Calculated properties

When B2 rubidium bromide is calculated with PBE0@PBE, the computed VBM–CBM gap is 6.12 eV. Measurements on RbBr (rocksalt, Fm-3m) find a band gap of 7.4 eV.

We ran PBEsol on the (101̄0) surface of hexagonal diamond elemental tin (P6₃/mmc) (H-terminated 4.0 Å slab) and found that its surface energy γ relative to the bulk crystal and gas-phase H₂ is 0.381 J m-2.